trigonal As₃O₁₂Pb₂Sb in P312 by PBEsol (remark: doubtful: the cell and its end members may not have kept one structure) -> ΔE_mix vs. P3̄1m PbAs₂O₆ and P3̄1m PbSb₂O₆ 15.95 meV per atom